Computed values

Compound & Space group & Method & Mean distance from the Cu site to its 2 nearest neighbours [Å] \\
\hline
CuSnO$_2$ & Cm & rev-vdW-DF2 & 1.899 \\